DFT results

DFT-r2SCAN run on tetragonal Cu₃Ag in P4/mmm finished: maximum phonon energy = 30 meV
HSE06+SOC run on beta-NaGaO₂, holes in the valence band finished: Seebeck coefficient at 300 K and a carrier concentration of 1e+18 cm⁻³ = 655 uV/K, Seebeck coefficient at 300 K and a carrier concentration of 1e+19 cm⁻³ = 458 uV/K, Seebeck coefficient at 300 K and a carrier concentration of 1e+20 cm⁻³ = 270 uV/K, Seebeck coefficient at 300 K and a carrier concentration of 1e+21 cm⁻³ = 129 uV/K
r2SCAN+rVV10 and HSE06 run on orthorhombic Cs₂CuCl₄ in Pnma finished: static dielectric constant ε_0 = 6
r2SCAN+SOC run on orthorhombic Hf(SO₄)₂ in Pnma, n-type carriers finished: Seebeck coefficient at 600 K and a carrier concentration of 1e+18 cm⁻³ = -722 uV/K, Seebeck coefficient at 600 K and a carrier concentration of 1e+19 cm⁻³ = -523 uV/K, Seebeck coefficient at 600 K and a carrier concentration of 1e+20 cm⁻³ = -325 uV/K, Seebeck coefficient at 600 K and a carrier concentration of 1e+21 cm⁻³ = -131 uV/K
HSE06+SOC run on tetragonal Cu₂CdGeSe₄ finished: intrinsic carrier conc. (T = 600 K) = 4.9e+15 cm⁻³, intrinsic carrier conc. (T = 900 K) = 1.5e+17 cm⁻³
DFT-r2SCAN run on orthorhombic MgSiN2 in Pna21 finished: position of the strongest infrared absorption band = 850 1/cm, intensity of the strongest infrared line = 568 km/mol, total IR intensity = 4314 km/mol, maximum polar-mode LO frequency ω_LO = 1036 1/cm
r2SCAN+SOC run on MoTe4Br in P-1, holes (remark: The undoped crystal's own electrons and holes change the coefficient by 10 μV/K or more up to 10¹⁹ per cm³ at 900 K, and the second set's often at heavier doping and lower temperature too. Those values, of which some even have their sign reversed, hang on the gap, and on giving electrons and holes the same relaxation time. r2SCAN usually makes a gap too narrow. HSE06 gives these bands a gap of 1.29 eV) finished: Seebeck coefficient at 300 K and a carrier concentration of 1e+18 cm⁻³ = 592 uV/K, Seebeck coefficient at 300 K and a carrier concentration of 1e+19 cm⁻³ = 394 uV/K, Seebeck coefficient at 300 K and a carrier concentration of 1e+20 cm⁻³ = 205 uV/K, Seebeck coefficient at 300 K and a carrier concentration of 1e+21 cm⁻³ = 52 uV/K
DFT-HSE06 run on Ag3FeV2O8 in C2/c finished: ε_∞ = 4.91, refractive index = 2.22, birefringence = 0.014, sub-bandgap reflectance = 0.143, electronic polarizability = 24.3 Å³ per formula unit